DFT results

- titanium-doped tetragonal-phase Hf$_{0.5}$Zr$_{0.5}$O$_2$ (P42/nmc), doping level 12.5% of cation sites, in-plane lattice fixed to the polar phase's (001) plane at 0% biaxial strain, most stable orientation of this phase, one Hf$_{14}$Zr$_{14}$Ti$_4$O$_{64}$ special quasirandom structure: r2SCAN+rVV10 (remark: the tetragonal cell is distorted, and is tetragonal only on average) mean Bader charge on Ti atoms 2.34 e, mean Bader charge on Hf atoms 2.73 e, mean Bader charge on Zr atoms 2.70 e, mean Bader charge on O atoms -1.33 e
- Ti-doped polar orthorhombic Hf$_{0.5}$Zr$_{0.5}$O$_2$ (Pca2₁) with Ti on 6.25% of cation sites, in-plane lattice fixed to the polar phase's (111) plane at 0% biaxial strain, most stable orientation of this phase, one Hf$_{15}$Zr$_{15}$Ti$_2$O$_{64}$ special quasirandom structure: r2SCAN+rVV10 mean Bader charge on Ti atoms 2.36 e, mean Bader charge on Hf atoms 2.73 e, mean Bader charge on Zr atoms 2.69 e, mean Bader charge on O atoms -1.34 e
- titanium-doped tetragonal-phase HfO$_2$ (P42/nmc), doping level 6.25% of cation sites, in-plane lattice fixed to the polar phase's (111) plane at +2% biaxial strain, most stable orientation of this phase, one Hf$_{30}$Ti$_2$O$_{64}$ special quasirandom structure: r2SCAN+rVV10 (remark: the tetragonal cell is distorted, and is tetragonal only on average) mean Bader charge on Ti atoms 2.35 e, mean Bader charge on Hf atoms 2.73 e, mean Bader charge on O atoms -1.35 e
- Ti-doped antipolar orthorhombic Pbca ZrO$_2$ with 6.25% of the cation sites occupied by Ti, in-plane lattice fixed to the polar phase's (111) plane at +2% biaxial strain, most stable orientation of this phase, one Zr$_{30}$Ti$_2$O$_{64}$ special quasirandom structure: r2SCAN+rVV10 mean Bader charge on Ti atoms 2.35 e, mean Bader charge on Zr atoms 2.69 e, mean Bader charge on O atoms -1.33 e